Calculated properties

When the elementary step CH3C(O)O* + O* → CH2C(O)O* + OH* on Mo(321) is calculated with harmonic transition-state theory on optB88-vdW//rev-vdW-DF2 (remark: the same calculation in rev-vdW-DF2 missed its lab check on barriers), the common logarithm of the rate constant of the forward reaction in s⁻¹ per site, at 200 °C and unit coverages is -0.6, the common logarithm of the rate constant of the forward reaction in s⁻¹ per site, at 300 °C and unit coverages is 1.5, the common logarithm of the rate constant of the forward reaction in s⁻¹ per site, at 400 °C and unit coverages is 2.9 and the log10 kb (s⁻¹ per site, unit coverages) at 300 °C is 7.7.

We ran r2SCAN+rVV10//rev-vdW-DF2 on the reaction Si(CH3)(N(C(CH3)(NCH3))(CH3))* → Me-amd* + SiCH3* on Ir(111) (Me-amd: N,N'-dimethylacetamidinate) (remark: not checked against measurements) and found that its reaction energy with each species adsorbed separately is -0.43 eV.

We ran harmonic transition-state theory on optB88-vdW//rev-vdW-DF2 on the reaction Ni(CH2CHCH2)(Cp)* → Ni(cyclo[CCHCHCHCH])(CH2CHCH2)* + H* on Ni(111) (remark: the same calculation in rev-vdW-DF2 missed its lab check on barriers) and found that its base-10 logarithm of the forward reaction rate constant in s⁻¹ at 200 °C is 8.3, its base-10 logarithm of the forward reaction rate constant in s⁻¹ at 300 °C is 9.1, its base-10 logarithm of the forward reaction rate constant in s⁻¹ at 400 °C is 9.7, its log10 kb (s⁻¹ per site, unit coverages) at 300 °C is -5.6 and its log10 of the reactive sticking coefficient at 300 °C is 0.0.

When interstitial O in amorphous InGaZnO4 (cooled at 3 K/ps) (at a site where it rests at charge 0 as a peroxide ion, with O bonded to Ga at 1.89 Å, In at 2.19 Å, and O bonded to Zn at 1.96 Å, In at 2.25 Å, Ga at 2.33 Å, Fermi level at the conduction band minimum, against ½O2) is calculated with HISS (remark: a learned potential made the glass; not checked against measurements, and a related check on crystals missed; one site in one model), the formation energy of the defect in the 0 charge state is 0.91 eV and the formation energy of the defect in the -2 charge state is -2.34 eV.

We ran ωB97M-V//ωB97X-D3(BJ) on the gas-phase dissociation MoCl3(PMe3)2⁺ → MoCl2(PMe3)2 + Cl⁺ (remark: not checked against measurements; a ground state's spin is unsure) and found that its D(0 K) is 10.48 eV.

When the dissociation of PtO(acac)* into Pt(acac)* and O* on Pt(111) (acac: acetylacetonate) is calculated with harmonic transition-state theory on r2SCAN+rVV10//rev-vdW-DF2 (remark: the same calculation in rev-vdW-DF2 missed its lab check on barriers), the base-10 logarithm of the forward reaction rate constant in s⁻¹ at 200 °C is 5.6, the base-10 logarithm of the forward reaction rate constant in s⁻¹ at 300 °C is 7.1, the base-10 logarithm of the forward reaction rate constant in s⁻¹ at 400 °C is 8.1 and the log10 kb (s⁻¹ per site, unit coverages) at 300 °C is 5.9.

We ran DFT-r2SCAN on an O interstitial in Rh (Fm-3m, no. 225) (p(O2) = 1 bar, compound formation neglected) (remark: this method missed its lab check on heats of solution) and found that its log10 of the equilibrium concentration of dissolved O in atoms per host atom at 100 °C is -19.2, its log10 of the equilibrium concentration of dissolved O in atoms per host atom at 400 °C is -12.7 and its log10 of the equilibrium concentration of dissolved O in atoms per host atom at 800 °C is -9.7.

When the gas-phase dissociative ionization e⁻ + dmae → CH2NMe2⁺ + HCHO + 2 e⁻ (parent molecule: 2-dimethylaminoethoxyl radical) is calculated with B2GP-PLYP-D3(BJ)//ωB97X-D3(BJ) (remark: not checked against measurements), the thermochemical threshold at 0 K is 5.50 eV.

When Mo(CO)6 adsorbed on a full inhibitor layer of (dimethylamino)trimethylsilane (bound by SiMe3(NMe2) + H* → SiC3H9* + C2H7N; 2.8 per nm²), less one molecule per cell, on non-crystalline SiO2 with 4.1 surface OH groups per square nanometer (slab cell with a surface area of 1.45 nm²) is calculated with transition-state theory on optB88-vdW//r2SCAN+rVV10 (remark: not checked against measurements; one patch of a glass that a learned potential made; the slab has a lower form; with estimated vibrations), the Arrhenius activation energy Ea,des for desorption of the intact molecule, T = 250 °C is 0.69 eV, the log10 of the first-order rate constant for molecular desorption in s⁻¹ at 150 °C is 8.2, the log10 of the first-order rate constant for molecular desorption in s⁻¹ at 250 °C is 9.8 and the log10 of the first-order rate constant for molecular desorption in s⁻¹ at 350 °C is 10.8.

We ran B2GP-PLYP-D3(BJ)//ωB97X-D3(BJ) on the gas-phase dissociation Bi(vinyl) → Bi + C2H3 (remark: not checked against measurements) and found that its D_0 is 2.16 eV.

We ran transition-state theory on HSE06-D3(BJ)//r2SCAN+rVV10 on the reaction [C6H6N]* + HfI4 → I* + [C6H6N]HfI3 at a full inhibitor layer of aniline (bound by aniline + OH* → C6H6N* + H2O; 4.2 per nm²) on non-crystalline HfO2 with 6.7 surface OH groups per square nanometer (at a gas pressure of 10 Pa, in a 1.19 nm² simulation cell) (remark: not checked against measurements; from a constrained structure, not a true saddle; one patch of a glass that a learned potential made; with estimated vibrations) and found that its Arrhenius activation energy of the reaction from the adsorbed state at 250 °C is 1.26 eV, its log10[k(250 °C)/s⁻¹] for the adsorbed precursor state reacting is -0.1, its log kb (base 10, backward reaction, s⁻¹) at 250 °C is -0.5 and its log10 of the reactive sticking probability at 250 °C is -10.8.

We ran r2SCAN+rVV10 on the reaction SiH2Cl2(g) → SiH2Cl* + Cl* (dissociative adsorption) at the two atoms of one dimer (bare Si and bare Si) on otherwise hydrogen-terminated silicon (001)-(2×1) with one gallium atom just below the adsorption site (lateral cell area of 2.36 nm²) and found that its product-state bond length of the newly formed Si–Si bond is 2.33 angstrom and its product-state bond length of the newly formed Cl–Si bond is 2.08 angstrom.